one zinc atom on an unsupported 1H-WSe$_2$ monolayer with two neighbouring selenium vacancies on the upper side, at the first-order saddle point of the penetration path
functional: r²SCAN+rVV10
energy required to deform the sheet: 4.43 eV

a-InGaZnO$_4$ obtained at a quenching rate of 270 K ps⁻¹, Zn atom (bonded to 4 O at 1.97 to 2.02 Å), quenched, defect-free, sample ID 2
functional: LAK on r²SCAN geometries
remark: such values missed their lab check; a learned potential made the glass
nuclear quadrupole coupling constant C_Q of ⁶⁷Zn: 13.5 MHz

reaction Ti(cyclo[CCHCHCHCH])Cl3* → TiCl3* + cyclo[CCHCHCHCH]* on Si-terminated C54-TiSi2(111)
functional: harmonic transition-state theory on optB88-vdW//rev-vdW-DF2
remark: the same calculation in rev-vdW-DF2 missed its lab check on barriers; the surface itself rearranges
log10 of the site-normalized backward rate constant in s⁻¹ at unit coverages, 300 °C: 6.2

HCOO(ads) on Mo(110) precovered with cyclopentadienyl (Cp) groups at 2.3 per nm², in-plane cell area 1.75 nm²
functional: rev-vdW-DF2
d(O_ads–Mo_surf), shortest: 2.15 Å
d(C_ads–Mo_surf), shortest: 2.29 Å
adsorbate O–C bond length: 1.37 Å
adsorbate C–H bond length: 1.10 Å

gas-phase reaction SeMe(NHMe) → SeMe + NHMe
functional: a collision-limit estimate on PBE0-D3(BJ)
remark: not checked against measurements
log10 of the upper-bound first-order rate constant (s⁻¹) in the high-pressure limit at 200 °C: -5.2
log10 of the upper-bound first-order rate constant (s⁻¹) in the high-pressure limit at 300 °C: -1.1
log10 of the upper-bound first-order rate constant (s⁻¹) in the high-pressure limit at 400 °C: 1.8

the gas-phase dissociative electron attachment e⁻ + ScO(OH) → Sc(OH)⁻ + O
functional: r²SCAN-D4//ωB97X-D3(BJ)
remark: not checked against measurements
thermochemical threshold at 0 K: 6.43 eV

gas-phase DEA reaction AsHF$_2$ + e⁻ → AsF$_2$ + H⁻
functional: PBE0-D3(BJ)//ωB97X-D3(BJ)
remark: not checked against measurements
thermochemical threshold at 0 K: 2.16 eV

amorphous In-Ga-Zn oxide (In:Ga:Zn = 10:1:1), O atom (of those within 4 Å) whose 1s level changes most at an O vacancy (charge +2)
functional: LAK with a full core hole on r²SCAN geometries
remark: such values missed their lab check; a learned potential made the glass; some sites aren't minima in HSE06; some sites include a lasting rearrangement of the glass
photon energy at which the O K-edge absorption cross-section rises to 0.25 Mb (mean of 16 sites, 1 eV broadening, calibrated on the experimental ZnO peak): 531.25 eV
O K-edge XAS leading-edge position at a cross section of 0.25 Mb, minimum over 16 absorbing sites, with 1 eV broadening and energies calibrated to the measured ZnO peak: 530.50 eV
O K-edge XANES onset energy (maximum across 16 sites, 0.25 Mb cross-section criterion, 1 eV broadening, energy scale aligned with the measured ZnO peak): 532.10 eV
1σ scatter of the O K-edge XAS onset over 16 sites: 0.45 eV
onset energy of oxygen K-shell absorption (0.25 Mb crossing, 1 eV spectral broadening, calibrated with the measured ZnO peak, average of the 3 atoms with bonds to 3 In and 1 Zn): 531.24 eV
photon energy at which the O K-edge absorption cross-section rises to 0.25 Mb (mean of the 6 sites where the absorber is bonded to 4 In, 1 eV broadening, calibrated on the experimental ZnO peak): 531.25 eV